First-principles data

Cu2Co (#225), (3 1 1) facet, 6.6 Å thick film by r2SCAN (remark: doubtful: the cells may differ in a second way, such as a distortion that only some of them made, so their differences needn't come from the stated change) -> work function 4.2 eV